DFT results

compound; space group; functional; remark; E_f [eV per atom]
YLaIrZn; F-43m, #216; DFT (PBEsol); -; -0.47
ZrSn7O16; P1, #1; DFT (r2SCAN); -; -1.97
Ni3Al2Si; P4/mmm, #123; DFT (PBEsol); -; -0.62
MgScGe2; P4/mmm; DFT (r2SCAN); -; -0.44
Mg2Zr2Zn; I4/mmm, #139; hybrid DFT (HSE06); doubtful: it includes the strain energy of another functional's geometry; -0.08
Lu2HfIr3Co3In3; Imm2, #44; optB88-vdW; "not the ground state; doubtful: it includes the strain energy of another functional's geometry"; -0.42
CdPb3Ga4O10; P1, #1; DFT (r2SCAN); -; -1.62
BaCu2SiSe2Te2; C2, #5; DFT (r2SCAN); -; -0.72
CaLaAuIn; F-43m, #216; DFT (PBEsol); -; -0.62
ordered Ga0.6Al0.4P0.4As0.6; R3m, #160; MACE-MPA-0 (machine-learned potential); -; -0.44
CsAlTe2; I4/mcm, #140; DFT (r2SCAN); -; -0.98
La2YLuO6; P2_1/c, #14; r2SCAN+D3(BJ)-ATM; doubtful: it includes the strain energy of another functional's geometry; -3.82
ordered Cd0.125Hg0.5Zn0.375Te; R3m, #160; DFT (PBEsol); -; -0.25
NaSr2LaSe4; P2/m, #10; DFT (LDA); -; -1.90
BaAu2; P6/mmm; DFT (PBEsol); -; -0.69
BaZn2AgSi; I4mm; r2SCAN+SOC; -; -0.27